Computed values

We ran DD-r2SCAN on a vacancy of O in HfZrO4 [Pc] (on the O site with 2 Hf + 2 Zr neighbours at a mean 2.19 Å, net spin 1 μB at charge +1 and 0 μB at charge 0, in a metastable form at charge +1) (remark: such values missed their lab check) and found that its vertical luminescence energy for conduction-band electron capture, initial defect charge +1 is 1.10 eV and its vertical electron photoionization energy of the defect in charge state 0 is 3.08 eV. We ran HSE06 on r2SCAN geometries on an H atom (neighbours Ga at 2.11 Å (which has 4 O); nearest O at 2.28 and 2.28 Å) with the most spin in its sphere at interstitial H (charge 0; as H on metal; nearest metals Ga at 2.1 Å, Ga at 2.5 Å, In at 2.5 Å, Ga at 2.6 Å and Ga at 3.1 Å) in amorphous In-Ga mixed oxide with a molar In-to-Ga ratio of 1:2 (remark: a learned potential made the glass; this form is never the stable one in HSE06) and found that its A_iso(¹H) is 1248 MHz, its smallest-magnitude principal value of the ¹H hyperfine tensor is 1242 MHz, its ¹H A-tensor principal value (middle by absolute value) is 1250 MHz and its largest-magnitude principal value of the ¹H hyperfine tensor is 1251 MHz. We ran GGA-PBEsol on rock-salt MgO with 2 Be for Mg in 16 formula units (one quasi-random cell, (111) film at +1% biaxial strain, space group P1) (remark: not checked against measurements) and found that its frequency of the lowest optical mode at Γ in the 32-atom cell without LO-TO splitting is 191 cm-1 and its ω_max(Γ) (optical modes, 32-atom cell, no LO-TO splitting) is 853 cm-1. We ran r2SCAN + Boltzmann transport on adatom-roughened IrAl(110) (CsCl prototype, host atoms on random lattice sites, θ = 0.25 ML) (ensemble average over 2 supercells, each 101 Å² in surface area) (remark: this method missed its lab check on pure metals; a wider cell would probably scatter more) and found that its diffuse scattering fraction 1 - p (0 for specular scattering) is 0.477, its ⟨Δρ·d⟩ per surface, average over current directions, thick film is 20.71 μΩ cm nm, its (ρ_film − ρ_0)·t/2 for a thick film with two identical surfaces, j ∥ [001] is 17.05 μΩ cm nm and its (ρ_film − ρ_0)·t/2 for a thick film with two identical surfaces, j ∥ [1-10] is 24.23 μΩ cm nm. We ran LDA on r2SCAN+rVV10 geometries on the 180° DW on (21-30) in wurtzite-type BeO (IDB* model, kink interval 2½ cells, step mechanism: kink motion, biaxial strain (in the plane perpendicular to the polarization axis): +2%) (remark: not checked against measurements) and found that its domain wall energy is 254.6 mJ/m² and its ΔE‡ for a one-step displacement of the whole domain wall, per wall area is 178.0 mJ/m². We ran PBE0-D3(BJ)//ωB97X-D3(BJ) on the gas-phase reaction CH3CH2OH + SiH(NH2)3 → H2 + Si(NH2)3(OCH2CH3) (second reactant: a molecular model of a hydride on nitride; surface modeled: silicon nitride) (remark: not checked against measurements) and found that its ΔH of reaction at 298 K is -104.3 kJ mol⁻¹. When the gas-phase dissociative ionization e⁻ + NbF4(NHMe) → NbF4⁺ + NHMe + 2 e⁻ is calculated with B2GP-PLYP-D3(BJ)//ωB97X-D3(BJ) (remark: not checked against measurements), the thermochemical reaction threshold ΔE(0 K) is 11.58 eV. We ran r2SCAN+rVV10 with PBEsol's Born charges and ε∞ on a coherent rutile TiO2/SnO2 multilayer with periodic (101) stacking (1 and 1 cation planes in turn, stress-free, space group Pc, the ideal rutile cell's axes, single domain at 0 K and fixed strain) (remark: this method missed its lab check; the cell is polar, so this may be a frozen ferroelectric's response; undoped rutile TiO2 comes out much too soft) and found that its average static dielectric constant is 43.7, its static k value (out of plane) is 22.9, its static relative permittivity along the a axis is 43.2, its total (electronic + ionic) dielectric constant along b is 58.1 and its total (ionic + electronic) dielectric constant in the c direction is 29.8. We ran ωB97M-V/SMD//B3LYP-D4 on acid hydrolysis of the Ge–Cl bond in Ge(OH)3-Cl by aqueous H3O⁺ (extra explicit waters: 3, etchant: 1 M, mechanism: associative) (remark: this method missed its lab check; probably too high, as the hydronium must stay beside the bond) and found that its relative electronic energy of the product complex (separated reactants set to zero) is -23.9 kJ mol⁻¹. We ran r2SCAN+rVV10 on a surface Si atom (bonded to 3 Co and 2 Si, and to Cl and Ti of the adsorbate; 0.1 Å below the adsorbate-free surface's top heavy atom) beside reacted TiCl4 (split into Cl3Ti (on Co and Si) and Cl (on Co and Si)) on (111)-oriented CoSi2 with a bare surface ending in the atomic planes Si, Co, Si (θ = 0.91 nm⁻²) (remark: other products may be lower) and found that its Si-Co bond length (min) is 2.21 Å, its length of the longest silicon–cobalt bond is 2.28 Å, its min. Si-Si bond distance is 2.53 Å, its d_max(Si–Si) is 2.54 Å, its distance from surface Si to the bonded Cl atom of the adsorbate is 2.22 Å and its distance from surface Si to the bonded Ti atom of the adsorbate is 2.65 Å. We ran HSE06 on r2SCAN geometries on a Ga atom (bonded to 5 O; 3.30 Å from the defect) at interstitial H (charge -1; as H on metal; nearest metals Ga at 1.6 Å, Zn at 1.8 Å, Ga at 3.0 Å, Zn at 3.2 Å and Ga at 3.3 Å) in amorphous InGaZnO4 of low density (5.24 g/cm³) (remark: such values missed their lab check; a learned potential made the glass; usually not the lowest form at this charge) and found that its ⁷¹Ga quadrupolar coupling constant C_Q is 13.4 MHz. When Y on La's site in hexagonal La2O3 [P-3m1] (net spin 0 μB at charge 0 and 1 μB at charge -1) is calculated with DD-r2SCAN (remark: the host itself traps this carrier about as well), the acceptor level (0/−) above E_v is 5.64 eV and the acceptor level (0/−) below E_c is 0.39 eV. We ran rev-vdW-DF2//r2SCAN+rVV10 on the removal of one surface atom as SiH(g) on 2×1 dimer-reconstructed (100) face of Si0.5Ge0.5, with one H bonded to each dimer atom, once it has adsorbed 19.6 × 10¹⁴ O cm⁻² (cell area 1.23 nm²) (remark: not checked against measurements; a rebuilt layer, which a real surface needn't reach; an upper bound; one random arrangement of the alloy) and found that its removal energy at the easiest site found, with any ligands taken from the surface is 7.51 eV. When gaseous SiMe2(NEtMe)⁺ (singlet, cation of: (ethylmethylamido)dimethylsilicon) is calculated with ωB97X-D3(BJ), the Hirshfeld charge of the silicon atom is 0.64 e, the net charge on each methyl ligand from Hirshfeld population analysis is 0.08 e and the Hirshfeld charge of the ethylmethylamido group is 0.21 e. We ran GGA-PBEsol on an anatase-type TiO2–ZrO2 superlattice with (001) stacking (3 and 1 cation planes in turn, stress-free, space group C2, the ideal anatase cell's axes a ≤ b) (remark: not checked against measurements) and found that its mean Ti polar displacement along the a axis is 0.023 Å, its b component of the average Ti polar displacement is 0.023 Å and its mean Ti polar displacement ⟨u_c⟩ is 0.000 Å. We ran HSE06 (partly with r2SCAN force constants) + T-matrix and Boltzmann transport on Co on Si's site in 4H-SiC [P63mc] (4H polytype, hexagonal (h) Si site, charge +1, no free-carrier scattering, 1e20 defects/cm³) (remark: the same calculation in r2SCAN missed its lab check on dopants that give free carriers; the defect's scattering is probably a little low; from a small supercell, whose images affect the defect strongly) and found that its phonon thermal conductivity normal to the c-axis at 300 K is 262 W/m·K and its phonon thermal conductivity parallel to the c-axis at T = 300 K is 231 W/m·K.